Relaxed structures from a DFT study of Be on C's site next to Sn on C's site in C (Fd-3m)

They can include metastable forms and reference structures, such as a clean host or a free molecule. Learned potentials proposed many of the starting structures, and made any amorphous part.

A periodic cell (BeC254Sn, charge +1, net moment 1 μB), relaxed in HSE06:
256
Lattice="-7.0907 7.0907 7.0907 7.0907 -7.0907 7.0907 7.0907 7.0907 -7.0907" pbc="T T T"
C 6.204 6.202 -6.201
C 7.093 5.316 -5.315
C 5.318 7.09 -5.316
C 6.204 4.431 -4.432
C 4.433 6.205 -4.432
C 7.087 3.546 -3.544
C 5.318 5.317 -3.548
C 3.549 7.094 -3.548
C 2.664 2.661 -2.659
C 4.432 4.425 -2.667
C 7.964 4.437 -2.653
C 2.666 6.209 -2.664
C 6.202 6.204 -2.663
C 4.433 7.977 -2.664
C 9.695 2.68 -2.601
C 3.547 1.772 -1.773
C 7.083 1.774 -1.77
C 5.316 3.54 -1.778
C 1.783 3.552 -1.771
C 3.548 5.307 -1.787
C 7.084 5.319 -1.774
C 5.316 7.085 -1.783
C 3.544 8.86 -1.779
C 1.773 10.633 -1.772
C 10.589 1.773 -1.73
C 8.824 3.553 -1.736
C 2.662 0.887 -0.883
C 6.2 0.889 -0.887
C 9.721 0.886 -0.858
C 0.911 2.673 -0.86
C 4.431 2.657 -0.887
C 7.954 2.66 -0.866
C 2.663 4.43 -0.889
C 6.2 4.422 -0.893
C 0.886 6.209 -0.886
C 4.43 6.18 -0.913
C 2.654 7.969 -0.902
C 6.207 7.972 -0.898
C 4.433 9.746 -0.894
C 0.003 -0.004 0.006
C 3.547 0 0.002
C 7.089 0.008 -0.001
C 10.628 0 0.011
C 1.783 1.774 0.011
C 5.315 1.773 0.001
C 8.846 1.775 0.017
C 3.546 3.542 -0.001
C 7.078 3.542 0.008
C 0.001 3.554 0.013
C 1.768 5.31 -0.004
C 5.316 5.299 -0.019
C 3.54 7.047 -0.047
C 7.093 7.086 -0.012
C 1.755 8.859 -0.02
C 5.316 8.855 -0.022
C 0.002 10.634 0.002
C 3.552 10.625 0
C 4.409 7.911 0.819
C 2.662 -0.889 0.891
C 6.208 -0.873 0.883
C 9.75 -0.885 0.891
C 0.889 0.887 0.891
C 4.431 0.888 0.887
C 7.97 0.891 0.895
C 11.519 0.886 0.893
C -0.887 2.662 0.893
C 2.664 2.658 0.892
C 6.197 2.658 0.891
C 9.745 2.66 0.894
C 0.884 4.431 0.892
C 4.43 4.424 0.882
C 7.975 4.426 0.888
C -0.891 6.211 0.896
C 2.65 6.187 0.876
C 6.204 6.175 0.857
C 0.873 7.971 0.881
C 2.647 9.726 0.87
C -0.887 9.75 0.887
C 0.892 11.518 0.892
C 3.435 8.699 1.635
C 5.322 7.044 1.724
C 3.552 -1.773 1.784
C 10.638 -1.772 1.774
C 7.123 -1.733 1.765
C 1.773 0 1.776
C 5.318 0.006 1.773
C 8.869 0.011 1.775
C -0.001 1.772 1.775
C 3.546 1.773 1.775
C 7.086 1.775 1.778
C 10.635 1.775 1.777
C -1.777 3.545 1.777
C 1.771 3.542 1.774
C 5.314 3.541 1.773
C 8.862 3.544 1.776
C -0.013 5.311 1.776
C 3.539 5.307 1.767
C 7.091 5.305 1.765
C -1.774 7.096 1.779
C 1.733 7.055 1.765
C -0.004 8.862 1.773
C -1.772 10.635 1.774
C 1.781 10.626 1.784
C 6.267 7.904 2.534
C 2.604 7.92 2.638
C 9.755 -2.656 2.658
C 2.647 -2.642 2.683
C 6.249 -2.608 2.653
C 0.878 -0.878 2.662
C 4.433 -0.878 2.663
C 7.993 -0.866 2.661
C -0.889 0.888 2.66
C 2.659 0.888 2.66
C 6.203 0.891 2.661
C 9.753 0.892 2.66
C -2.66 2.659 2.661
C 0.885 2.657 2.659
C 4.431 2.658 2.66
C 7.976 2.659 2.661
C -0.893 4.427 2.661
C 2.654 4.425 2.658
C 6.204 4.425 2.657
C -2.66 6.206 2.661
C 0.864 6.185 2.658
C 4.426 6.19 2.652
C -0.89 7.979 2.661
C 0.882 9.748 2.661
C -2.658 9.75 2.659
Sn 4.696 9.463 2.947
C 8.878 -1.757 3.544
C -0.005 0.004 3.544
C 3.544 0.007 3.549
C 7.092 0.009 3.546
C -1.774 1.773 3.544
C 1.772 1.773 3.544
C 5.317 1.775 3.546
C 8.863 1.775 3.546
C -3.544 3.543 3.546
C -0.005 3.541 3.544
C 3.544 3.542 3.543
C 7.09 3.543 3.546
C -1.776 5.318 3.546
C 1.755 5.301 3.543
C 5.312 5.307 3.54
C 3.498 7.049 3.546
C -3.544 7.091 3.546
C -0.008 7.088 3.545
C 7.126 7.051 3.513
C -1.774 8.864 3.545
C 1.759 8.863 3.546
C -3.543 10.635 3.542
C 7.13 -3.502 3.553
C 1.755 -1.752 3.551
C 5.316 -1.75 3.554
C 3.435 -3.407 3.71
C 8.002 -2.632 4.434
C 2.654 -0.87 4.44
C 6.207 -0.874 4.437
C 0.885 0.889 4.429
C 4.432 0.891 4.432
C 7.976 0.89 4.43
C -0.888 2.657 4.428
C 2.662 2.658 4.427
C 6.202 2.659 4.431
C 9.75 2.659 4.43
C -2.66 4.431 4.431
C 0.88 4.424 4.428
C 4.429 4.426 4.432
C 7.98 4.428 4.431
C -4.429 6.202 4.431
C -0.891 6.206 4.43
C 2.631 6.177 4.433
C 6.202 6.179 4.426
C -2.66 7.979 4.43
C 0.877 7.975 4.434
C -0.89 9.748 4.43
C 6.267 -4.306 4.506
C 4.409 -2.592 4.498
C 4.299 7.914 4.495
C 7.093 -1.76 5.324
C 1.77 0.008 5.318
C 5.316 0.011 5.324
C 8.861 0 5.31
C 0.002 1.772 5.31
C 3.549 1.775 5.315
C 7.086 1.775 5.314
C -1.773 3.545 5.312
C 1.778 3.543 5.308
C 5.318 3.544 5.319
C -3.544 5.317 5.319
C -0.001 5.32 5.311
C 3.537 5.307 5.318
C 7.094 5.312 5.322
C -5.313 7.087 5.322
C -1.774 7.095 5.314
C 1.761 7.088 5.322
C 5.291 7.062 5.347
C 7.126 -5.285 5.358
C 5.322 -3.496 5.365
C 3.54 -1.725 5.362
C 6.202 -6.199 6.23
C 4.426 -4.425 6.219
C 2.65 -2.648 6.222
C 6.204 -2.629 6.235
C 0.886 -0.887 6.2
C 4.43 -0.859 6.229
C 2.666 0.892 6.2
C 6.202 0.891 6.205
C 0.902 2.658 6.185
C 4.433 2.66 6.205
C 7.969 2.657 6.196
C -4.428 4.428 6.208
C -0.883 4.436 6.191
C 2.659 4.427 6.204
C 6.204 4.428 6.208
C -6.203 6.203 6.207
C -2.659 6.212 6.197
C 0.881 6.204 6.205
C 4.417 6.184 6.225
C 5.312 -5.312 7.102
C 3.539 -3.539 7.102
C 1.768 -1.768 7.099
C 5.316 -1.754 7.11
C 3.548 0.015 7.102
C 7.084 0.002 7.09
C 1.788 1.775 7.075
C 5.318 1.776 7.093
C 3.548 3.545 7.091
C 0.032 3.554 7.052
C -5.314 5.314 7.096
C -1.767 5.339 7.07
C 1.778 5.322 7.087
C 5.318 5.31 7.099
C -0.842 2.665 7.927
C 4.43 -2.654 7.985
C 2.663 -0.884 7.979
C 0.911 0.885 7.95
C 4.432 0.895 7.984
C 2.664 2.66 7.974
C -2.646 4.444 7.965
C 0.898 4.439 7.97
C 4.432 4.428 7.981
C -1.607 3.686 8.723
C 0.039 1.765 8.821
C 3.546 -1.771 8.868
C 1.783 -0.001 8.857
C 3.548 1.777 8.865
C 1.78 3.55 8.859
C 0.911 -0.912 9.736
C 2.664 0.887 9.748
C 0.896 2.664 9.746
C 2.664 -2.664 9.751
C 1.783 -1.784 10.635
C 1.782 1.778 10.631
Be -1.168 1.191 11.218
C 0.91 0.89 11.519

A periodic cell (BeC254Sn), relaxed in HSE06:
256
Lattice="-7.0907 7.0907 7.0907 7.0907 -7.0907 7.0907 7.0907 7.0907 -7.0907" pbc="T T T"
C 6.193 7.982 -4.426
C 7.913 6.141 -4.31
C 5.307 5.318 -3.538
C 8.858 5.277 -3.499
C 7.049 7.086 -3.499
C 5.308 8.869 -3.54
C 4.427 4.434 -2.661
C 4.425 7.979 -2.655
C 7.977 4.405 -2.632
C 6.178 6.205 -2.632
C 5.322 3.55 -1.78
C 8.865 3.528 -1.755
C 3.542 5.332 -1.783
C 7.087 5.315 -1.761
C 5.3 7.093 -1.755
C 3.541 8.863 -1.772
C 9.75 0.884 -0.885
C 4.441 2.669 -0.904
C 7.982 2.651 -0.881
C 11.518 2.657 -0.883
C 6.204 4.432 -0.882
C 9.751 4.408 -0.86
C 2.661 4.458 -0.91
C 0.888 6.208 -0.885
C 4.423 6.21 -0.881
C 7.974 6.202 -0.876
C 2.656 7.978 -0.885
C 6.18 7.979 -0.86
C 4.429 9.746 -0.883
C 2.669 11.5 -0.908
C 10.634 -0.001 0
C 1.768 1.819 -0.041
C 5.363 1.776 -0.041
C 8.865 1.768 0.005
C 12.398 1.779 0
C 7.098 3.547 0.001
C 10.632 3.535 0.014
C 3.549 3.591 -0.041
C 1.773 5.327 -0.004
C 5.319 5.326 0.001
C 8.863 5.314 0.009
C 0.004 7.093 0.005
C 3.54 7.093 0.005
C 7.086 7.091 0.009
C 1.772 8.862 0
C 5.308 8.86 0.014
C 3.552 10.626 0
C 1.802 12.377 -0.032
C 4.494 0.911 0.823
C 0.822 1.008 0.823
C 2.683 2.722 0.823
C 9.749 -0.884 0.889
C 13.274 -0.883 0.89
C 7.98 0.885 0.887
C 11.517 0.888 0.887
C 6.219 2.664 0.879
C 9.749 2.653 0.894
C 0.883 4.442 0.884
C 4.436 4.446 0.879
C 7.979 4.433 0.89
C -0.886 6.208 0.889
C 2.657 6.208 0.887
C 6.205 6.207 0.89
C 0.888 7.977 0.889
C 4.425 7.977 0.894
C 2.66 9.745 0.887
C 0.889 11.502 0.89
Be 1.232 -0.54 1.232
C 3.674 1.902 1.597
C 10.634 -1.772 1.772
C 5.335 -0.002 1.771
C 8.864 0.001 1.773
C 12.4 0.005 1.778
C -0.041 1.819 1.768
C 7.095 1.773 1.771
C 10.632 1.772 1.777
C 8.863 3.544 1.776
C 1.77 3.563 1.771
C 5.337 3.565 1.77
C -0.004 5.327 1.773
C 3.545 5.323 1.771
C 7.095 5.323 1.775
C 1.773 7.092 1.773
C 5.317 7.09 1.776
C 0 8.862 1.772
C 3.544 8.86 1.777
C 1.777 10.628 1.778
C -0.033 12.377 1.803
Sn 2.421 0.649 2.421
C 4.448 2.675 2.633
C 9.75 -2.658 2.657
C 4.494 -0.95 2.684
C 7.98 -0.885 2.658
C 11.517 -0.886 2.661
C 6.21 0.884 2.657
C 9.748 0.886 2.659
C 0.822 2.722 2.684
C 7.977 2.658 2.659
C 11.515 2.663 2.661
C 2.656 4.437 2.657
C 6.213 4.441 2.656
C 9.747 4.433 2.66
C -0.91 4.458 2.661
C 0.887 6.208 2.658
C 4.431 6.205 2.659
C -0.886 7.978 2.657
C 2.659 7.976 2.659
C 6.205 7.975 2.66
C 0.886 9.745 2.661
C 4.435 9.743 2.661
C -0.909 11.5 2.67
C 2.664 11.511 2.664
C 5.363 -1.814 3.549
C 8.865 -1.768 3.54
C 7.095 -0.002 3.546
C 10.632 0.004 3.545
C 5.312 1.762 3.535
C 8.862 1.771 3.544
C 3.534 3.54 3.535
C 7.089 3.544 3.543
C 10.632 3.546 3.545
C -0.042 3.591 3.549
C -1.783 5.332 3.542
C 1.77 5.323 3.546
C 5.316 5.317 3.543
C 0.004 7.093 3.54
C 3.543 7.09 3.544
C -1.772 8.863 3.542
C 1.776 8.86 3.545
C 5.318 8.86 3.545
C -0.001 10.625 3.552
C 3.55 10.627 3.551
C 3.674 -0.176 3.675
C 1.597 1.902 3.675
C 4.441 -2.677 4.442
C 7.982 -2.654 4.424
C 6.219 -0.894 4.437
C 9.749 -0.879 4.426
C 4.448 0.86 4.448
C 7.977 0.887 4.431
C -0.905 2.669 4.442
C 2.632 2.675 4.448
C 6.199 2.654 4.427
C 9.748 2.655 4.427
C -2.662 4.435 4.428
C 0.878 4.446 4.437
C 4.426 4.427 4.427
C 7.977 4.429 4.429
C -0.882 6.21 4.423
C 2.659 6.205 4.431
C 6.201 6.205 4.429
C -2.656 7.979 4.425
C 0.893 7.977 4.426
C 4.427 7.976 4.427
C -0.884 9.746 4.429
C 2.66 9.743 4.436
C 2.683 -0.95 4.494
C 0.822 0.911 4.494
C 5.322 -3.553 5.322
C 8.865 -3.528 5.301
C 7.098 -1.772 5.32
C 1.77 -0.002 5.336
C 5.337 -0.003 5.338
C 8.863 0.003 5.317
C 3.534 1.762 5.313
C 7.089 1.77 5.317
C -1.781 3.55 5.322
C 5.313 3.541 5.313
C 8.864 3.535 5.308
C 1.769 3.565 5.338
C -3.539 5.318 5.308
C 0 5.326 5.32
C 3.543 5.317 5.317
C 7.087 5.315 5.314
C -1.756 7.093 5.301
C 1.775 7.09 5.317
C 5.308 7.092 5.308
C -3.54 8.869 5.309
C 0.014 8.86 5.308
C 3.544 8.86 5.319
C 3.549 -1.814 5.363
C -0.042 1.776 5.363
C 7.977 -4.405 6.178
C 6.204 -2.655 6.205
C 4.436 -0.894 6.219
C 2.656 0.884 6.21
C 6.213 0.883 6.214
C 0.878 2.664 6.219
C 4.426 2.654 6.199
C 7.977 2.656 6.202
C -0.883 4.432 6.205
C 2.655 4.441 6.214
C 6.202 4.43 6.203
C -2.633 6.205 6.178
C 0.89 6.207 6.205
C 4.428 6.205 6.202
C -4.427 7.982 6.193
C -0.861 7.979 6.181
C 6.182 7.988 6.182
C 7.087 -3.534 7.087
C 5.319 -1.772 7.098
C 3.545 -0.002 7.096
C 1.77 1.773 7.096
C 5.316 1.77 7.09
C 0 3.547 7.098
C 3.543 3.544 7.09
C 7.087 3.541 7.088
C -1.762 5.315 7.087
C 1.774 5.323 7.096
C 5.313 5.315 7.088
C -3.5 7.086 7.05
C 0.008 7.091 7.087
C 7.058 7.121 7.059
C -4.31 6.141 7.913
C 6.178 -4.405 7.978
C 4.423 -2.654 7.983
C 2.657 -0.885 7.981
C 0.887 0.885 7.981
C 4.431 0.887 7.978
C -0.882 2.651 7.983
C 2.659 2.658 7.978
C 6.201 2.656 7.977
C -2.633 4.405 7.978
C 0.89 4.433 7.98
C 4.428 4.429 7.977
C -0.877 6.202 7.975
C 5.3 -3.528 8.865
C 3.54 -1.768 8.865
C 1.773 0.001 8.865
C 5.317 0.003 8.863
C 0.004 1.768 8.865
C 3.543 1.771 8.863
C -1.756 3.528 8.865
C 1.775 3.544 8.863
C 5.308 3.535 8.865
C -3.5 5.277 8.859
C 0.008 5.314 8.864
C 0.888 -0.884 9.75
C 4.425 -0.879 9.749
C 2.659 0.886 9.749
C 0.893 2.653 9.749
C 4.427 2.655 9.748
C -0.861 4.408 9.752
C 1.772 -1.772 10.635
C 0 -0.001 10.635
C 3.544 0.004 10.633
C 1.776 1.772 10.633
C 0.014 3.535 10.633
C 3.544 3.546 10.633
C 2.66 -0.886 11.518
C 0.886 0.888 11.518
C -0.884 2.657 11.519
C 2.66 2.663 11.516
C 1.777 0.005 12.4
C -0.001 1.779 12.398
C 0.889 -0.883 13.275

A periodic cell (BeC254Sn, charge -1, net moment 1 μB), relaxed in HSE06:
256
Lattice="-7.0907 7.0907 7.0907 7.0907 -7.0907 7.0907 7.0907 7.0907 -7.0907" pbc="T T T"
C 6.196 7.98 -4.429
C 7.883 6.11 -4.325
C 5.307 5.314 -3.543
C 8.853 5.282 -3.51
C 7.054 7.081 -3.51
C 5.309 8.866 -3.543
C 4.427 4.434 -2.663
C 4.425 7.978 -2.657
C 7.979 4.407 -2.636
C 6.179 6.206 -2.636
C 5.321 3.549 -1.781
C 8.863 3.528 -1.757
C 3.542 5.332 -1.784
C 7.087 5.315 -1.765
C 1.773 7.093 -1.774
C 5.3 7.091 -1.758
C 3.542 8.861 -1.774
C 9.75 0.885 -0.886
C 4.44 2.668 -0.905
C 7.982 2.651 -0.883
C 11.518 2.655 -0.884
C 6.205 4.433 -0.885
C 9.751 4.408 -0.861
C 2.661 4.457 -0.911
C 0.889 6.207 -0.885
C 4.423 6.21 -0.883
C 7.975 6.203 -0.878
C 2.657 7.977 -0.886
C 6.18 7.979 -0.861
C 4.427 9.746 -0.884
C 2.66 11.492 -0.917
C 10.634 0 0
C 1.762 1.808 -0.037
C 5.362 1.775 -0.042
C 8.865 1.768 0.004
C 12.397 1.776 -0.004
C 7.099 3.548 -0.001
C 10.632 3.535 0.013
C 3.547 3.59 -0.042
C 1.773 5.326 -0.004
C 5.32 5.327 -0.001
C 8.864 5.315 0.007
C 0.008 7.093 0.009
C 3.54 7.092 0.004
C 7.087 7.092 0.007
C 1.772 8.862 0
C 5.307 8.86 0.013
C 3.548 10.625 -0.004
C 1.801 12.375 -0.034
C 4.492 0.911 0.826
C 0.792 0.993 0.792
C 2.684 2.72 0.826
C 9.749 -0.883 0.89
C 13.28 -0.886 0.886
C 7.98 0.885 0.887
C 11.518 0.887 0.886
C 6.221 2.666 0.878
C 9.749 2.653 0.893
C 0.884 4.44 0.884
C 4.438 4.449 0.878
C 7.98 4.434 0.889
C -0.885 6.207 0.89
C 2.657 6.208 0.887
C 6.206 6.208 0.889
C 0.889 7.977 0.89
C 4.425 7.977 0.893
C 2.659 9.746 0.886
C 0.886 11.508 0.886
Be 1.383 -0.389 1.383
C 3.708 1.936 1.595
C 10.634 -1.773 1.772
C 5.334 -0.001 1.772
C 8.865 0.001 1.773
C 12.403 0.001 1.774
C -0.037 1.808 1.763
C 7.096 1.774 1.771
C 10.633 1.77 1.775
C 8.864 3.544 1.775
C 1.772 3.562 1.772
C 5.35 3.578 1.772
C -0.004 5.326 1.774
C 3.546 5.324 1.771
C 7.099 5.327 1.774
C -1.774 7.093 1.773
C 1.773 7.093 1.773
C 5.317 7.091 1.775
C 0 8.862 1.772
C 3.543 8.861 1.775
C 1.773 10.631 1.774
C -0.034 12.375 1.801
Sn 2.513 0.74 2.513
C 4.468 2.696 2.633
C 9.75 -2.658 2.657
C 4.492 -0.946 2.684
C 7.98 -0.886 2.657
C 11.518 -0.886 2.659
C 6.212 0.885 2.658
C 9.749 0.885 2.658
C 0.826 2.72 2.684
C 7.978 2.658 2.658
C 11.516 2.661 2.659
C 2.657 4.44 2.658
C 6.22 4.448 2.655
C 9.748 4.432 2.659
C -0.911 4.457 2.661
C 0.887 6.208 2.657
C 4.431 6.206 2.658
C -0.886 7.977 2.657
C 2.657 7.977 2.658
C 6.204 7.975 2.659
C 0.886 9.746 2.659
C 4.434 9.744 2.659
C -0.918 11.492 2.661
C 2.661 11.515 2.661
C 5.362 -1.815 3.547
C 8.865 -1.769 3.54
C 7.096 -0.002 3.546
C 10.633 0.003 3.543
C 5.322 1.768 3.54
C 8.864 1.769 3.541
C 3.54 3.55 3.54
C 7.093 3.547 3.543
C 10.632 3.544 3.543
C -0.043 3.59 3.547
C -1.784 5.332 3.542
C 1.77 5.324 3.546
C 5.319 5.32 3.543
C 0.003 7.092 3.54
C 3.541 7.092 3.541
C -1.774 8.861 3.542
C 1.775 8.861 3.543
C 5.316 8.86 3.543
C -0.005 10.625 3.548
C 3.548 10.628 3.548
C 3.708 -0.178 3.709
C 1.595 1.936 3.709
C 4.44 -2.677 4.441
C 7.982 -2.655 4.423
C 6.221 -0.894 4.438
C 9.749 -0.879 4.425
C 7.978 0.886 4.431
C -0.905 2.668 4.441
C 6.204 2.657 4.429
C 9.747 2.651 4.423
C -2.663 4.434 4.427
C 0.878 4.449 4.438
C 4.429 4.432 4.429
C 7.977 4.428 4.428
C -0.883 6.21 4.423
C 2.658 6.206 4.431
C 6.2 6.205 4.428
C -2.657 7.978 4.426
C 0.893 7.977 4.425
C 4.423 7.975 4.423
C -0.884 9.746 4.428
C 2.659 9.744 4.434
C 2.684 -0.946 4.492
C 0.826 0.911 4.492
C 4.468 0.861 4.468
C 2.633 2.696 4.468
C 5.321 -3.554 5.322
C 8.863 -3.53 5.301
C 7.099 -1.773 5.32
C 1.772 -0.001 5.334
C 3.54 1.768 5.322
C 7.093 1.77 5.319
C -1.782 3.549 5.322
C 5.315 3.543 5.316
C 8.865 3.529 5.302
C -3.543 5.314 5.307
C -0.001 5.327 5.32
C 3.543 5.32 5.319
C 7.089 5.317 5.313
C -1.758 7.091 5.301
C 1.774 7.091 5.317
C 5.301 7.093 5.302
C -3.543 8.866 5.31
C 0.013 8.86 5.307
C 3.543 8.86 5.317
C 3.547 -1.815 5.363
C 5.35 -0.001 5.35
C -0.043 1.775 5.363
C 1.771 3.578 5.35
C 7.979 -4.409 6.179
C 6.205 -2.657 6.205
C 4.438 -0.894 6.221
C 2.657 0.885 6.212
C 6.22 0.883 6.221
C 0.878 2.666 6.221
C 4.429 2.657 6.204
C 7.977 2.655 6.201
C -0.885 4.433 6.205
C 2.655 4.448 6.221
C 6.203 4.431 6.203
C -2.637 6.206 6.179
C 0.889 6.208 6.206
C 4.427 6.205 6.201
C -4.43 7.98 6.197
C -0.862 7.979 6.18
C 6.173 7.979 6.174
C 7.087 -3.537 7.088
C 5.32 -1.773 7.099
C 3.546 -0.002 7.097
C 1.77 1.774 7.097
C 5.319 1.77 7.093
C -0.001 3.548 7.099
C 3.543 3.547 7.093
C 7.089 3.541 7.089
C -1.765 5.315 7.088
C 1.774 5.327 7.099
C 5.313 5.317 7.089
C -3.511 7.081 7.054
C 0.007 7.092 7.087
C 7.056 7.119 7.057
C -4.325 6.11 7.883
C 6.179 -4.409 7.979
C 4.423 -2.655 7.983
C 2.657 -0.886 7.981
C 0.887 0.885 7.981
C 4.431 0.886 7.979
C -0.883 2.651 7.983
C 2.658 2.658 7.979
C 6.2 2.655 7.977
C -2.637 4.407 7.979
C 0.889 4.434 7.981
C 4.427 4.428 7.978
C -0.879 6.203 7.975
C 5.3 -3.53 8.864
C 3.54 -1.769 8.865
C 1.773 0.001 8.865
C 0.003 1.768 8.865
C 3.541 1.769 8.864
C -1.758 3.528 8.864
C 1.774 3.544 8.864
C 5.301 3.529 8.865
C -3.511 5.282 8.853
C 0.007 5.315 8.864
C 0.889 -0.883 9.749
C 4.425 -0.879 9.75
C 2.657 0.885 9.749
C 0.893 2.653 9.75
C 4.423 2.651 9.747
C -0.862 4.408 9.752
C 1.772 -1.773 10.635
C 0 0 10.635
C 3.543 0.003 10.633
C 1.775 1.77 10.633
C 0.013 3.535 10.633
C 3.543 3.544 10.633
C 2.659 -0.886 11.519
C 0.886 0.887 11.519
C -0.884 2.655 11.518
C 2.659 2.661 11.516
C 1.773 0.001 12.403
C -0.005 1.776 12.398
C 0.886 -0.886 13.28
